Simulation summary

crystal; space group; system; theory; result
trigonal Ag2PdV2N; #164; -; DFT (r2SCAN); "ρ 9.00 g/cm3; crystal binding energy relative to isolated atoms 4.54 eV atom⁻¹; D(EF) 0.498 per eV per atom"
Y3MgN; Pm-3m; (100) surface; DFT (r2SCAN); surface formation energy 1.03 J m⁻²